Simulation summary

DFT-r2SCAN gives CaTaIr in P4/nmm (on the lattice of CaHfIr) a mean distance to the closest neighbouring atom of 2.845 Å and an average of the 4 shortest interatomic distances from the Ta site of 2.572 Å. DFT-r2SCAN predicts that TiTaIr2 in Pm (on the lattice of ZrTaIr2) has a mean distance to the closest neighbouring atom of 2.650 Å and an average of the 9 shortest interatomic distances from the Ti site of 2.836 Å. DFT-r2SCAN gives Al2PAs in P21/m (on the lattice of Ga2PAs) a mean distance to the closest neighbouring atom of 2.344 Å and an average of the 4 shortest interatomic distances from the Al site of 2.443 Å. DFT-r2SCAN gives RePd2 in Cmcm (on the lattice of ReNi2) a mean distance to the closest neighbouring atom of 2.526 Å and an average of the 12 shortest interatomic distances from the Pd site of 2.554 Å. DFT-r2SCAN predicts that Nb5Mo3 in #123 (+2% (100) biaxial strain, out-of-plane dimension fixed) has a mean distance to the closest neighbouring atom of 2.805 Å, a shortest Mo–neighbor distance in the first coordination shell of 2.793 Å and a largest Mo–ligand distance in the first coordination shell of 2.839 Å. DFT-r2SCAN gives AgNa2LaI6 in #146 (lattice fixed to that of KNa2LaI6) a mean distance to the closest neighbouring atom of 3.023 Å and an average of the 6 shortest interatomic distances from the Ag site of 3.630 Å. DFT-r2SCAN predicts that La2AlSi2 in #71 (lattice fixed to that of Y2AlSi2) has a mean distance to the closest neighbouring atom of 2.702 Å and an average of the 15 shortest interatomic distances from the La site of 3.289 Å. DFT-r2SCAN predicts that discandium carbide in #227 (lattice fixed to that of Hf2C) has a mean distance to the closest neighbouring atom of 2.252 Å and an average of the 3 shortest interatomic distances from the Sc site of 2.252 Å.